DFT results

ScMn4Si2 in No. 136 was studied in r²SCAN, where its magnetic moment equals 0.00 μB per atom.

Within r2SCAN+U, BaFe8In4V2O24 in No. 164 is found to have a magnetic moment of 0.00 μB per atom.

La3Y2Si5 in No. 38 was studied in r²SCAN (remark: the magnetic order is undecided), where its magnetic moment equals 0.02 μB per atom.

Within r2SCANh, MgBeS2 in P3m1 is found to have a magnetic moment of 0.00 μB per atom.

Within r²SCAN, AlGe2MoN5 in Cmc21 is found to have a magnetic moment of 0.00 μB per atom.

YMn2GaZr2N6 in No. 8 was studied in HSE, where its magnetic moment equals 0.00 μB per atom.

Bi2HgB8N8 in No. 166 was studied in vdW-DF3-opt2, where its magnetic moment equals 0.00 μB per atom.

In6B in No. 6 was studied in r²SCAN, where its magnetic moment equals 0.00 μB per atom.

Within HSE, Sr2Hf7O16 in R-3 is found to have a magnetic moment of 0.00 μB per atom.

Within r2SCAN+rVV10, Cu3WSe5 in No. 5 is found to have a magnetic moment of 0.00 μB per atom.

Within r²SCAN, Hf2NbO6 in No. 14 is found to have a magnetic moment of 0.00 μB per atom.

Ga3S7 in No. 7 was studied in r2SCAN+rVV10, where its magnetic moment equals 0.00 μB per atom.

ZnSnSiO5 in Pcca was studied in r2SCAN+rVV10, where its magnetic moment equals 0.00 μB per atom.

SrCaMoO5 in P21 was studied in r²SCAN, where its magnetic moment equals 0.00 μB per atom.

V3ZnN in No. 166 was studied in r²SCAN, where its magnetic moment equals 0.00 μB per atom.

Within r²SCAN, VWSi2 in No. 51 (remark: the magnetic order is undecided) is found to have a magnetic moment of 0.09 μB per atom.